Computed values

* Cl-doped Σ19(331)[1-10] symmetric tilt GB of fcc Cu, substituting for Cu 0.9 Å from the boundary plane, one solute atom per 1.11 nm²: r2SCAN (remark: this method missed its lab check) solute binding energy relative to a substitutional site in bulk Cu, negative if bound -0.68 eV